r2SCAN+rVV10 gives the reaction O-SiH2(NEt2)* + NH2 → O-SiH(NEt2)* + NH3 (hydrogen abstraction by a radical; following O-H* + SiH2(NEt2)2 → O-SiH2(NEt2)* + HNEt2; the grafted Si is bonded to one O of the surface) on (101) surface of α-cristobalite SiO2 with 4.9 Q³ silanols per nm² (periodic cell with a 1.63 nm² cross section) a slab HOMO energy vs. vacuum before reaction of -6.23 eV, a vacuum-referenced LUMO level of the slab prior to the reaction of -1.05 eV and a transition-state shift in the cell's outward dipole with respect to the surface before the reaction step of 0.33 e Å.